First-principles data

bare Ru(0001) versus methylated amorphous SiO₂ (SiOCH model) with 2.8 Si-CH₃ per nm² and 1.4 OH per nm², initial uptake of (benzene)(1,3-cyclohexadiene)ruthenium after the inhibitor (dimethylamino)trimethylsilane (100 Pa; a layer with a one-molecule gap in each cell wherever it stays, which leaves SiOCH with none), precursor at 10 Pa | transition-state theory on rev-vdW-DF2//r2SCAN+rVV10 (no better than guessing on published processes) (remark: this method missed its lab check on sticking probabilities; first steps on ideal surfaces, not a film's selectivity; one patch of a glass that a learned potential made; the limits are for a further step that takes 1 s or no time; the slab may have a lower form; this approach missed its lab check on selectivity; uptake on Ru(0001) may be too high; uptake on SiOCH may be too low) | lower limit of log10 r_uptake(Ru(0001)) − log10 r_uptake(SiOCH) at 150 °C 11.1 | lower limit of log10 r_uptake(Ru(0001)) − log10 r_uptake(SiOCH) at 250 °C 10.2 | lower limit of log10 r_uptake(Ru(0001)) − log10 r_uptake(SiOCH) at 350 °C 9.6 | upper end of the range of log10(rate on Ru(0001) / rate on SiOCH) for uptake at 150 °C 14.4 | upper end of the range of log10(rate on Ru(0001) / rate on SiOCH) for uptake at 250 °C 15.4 | upper end of the range of log10(rate on Ru(0001) / rate on SiOCH) for uptake at 350 °C 16.1